Calculated properties

hexagonal La7Ge3 (P63mc); r²SCAN; density of states at the Fermi level: 0.45 per eV per atom
orthorhombic CaLaAu10 (Pmmm); r²SCAN; density of states at the Fermi level: 0.43 per eV per atom